First-principles data

Calculations on ScIn3O6 (No. 187) with SCAN+rVV10 yield an average electron effective mass of 0.25 mₑ.
With DFT (LDA), we obtain for LiSc2TaO6 (No. 14) an average electron effective mass of 1.57 mₑ.
With DFT (PBEsol), we obtain for Ba5Bi2OS (No. 123) an average electron effective mass of 0.17 mₑ.
With HISS, we obtain for Cs2MgGeTe4 (No. 121) an average electron effective mass of 0.47 mₑ.
Calculations on LiScRhP (No. 216) with DFT (PBEsol) yield an average electron effective mass of 0.42 mₑ.
With DFT (r2SCAN), we obtain for Y2Ga2Al3As7 (No. 160) an average electron effective mass of 0.12 mₑ.
With hybrid DFT (HSE06), we obtain for In2GaAlSb4 (No. 6) an average electron effective mass of 0.05 mₑ.
Calculations on Ga2BP3 (I-4m2) (on the lattice of Al2BP3) with DFT (LDA) yield an average electron effective mass of 0.32 mₑ.
With DFT (r2SCAN), we obtain for Mg3CdO4 (No. 25) an average electron effective mass of 0.32 mₑ.
Calculations on Ga2AlPSb2 (No. 44) with hybrid DFT (HSE06) yield an average electron effective mass of 0.10 mₑ.
With WC, we obtain for SrInAs (No. 156) an average electron effective mass of 0.20 mₑ.
Calculations on Na2ScGaS4 (No. 82) with r2SCAN+D3(BJ) yield an average electron effective mass of 0.92 mₑ.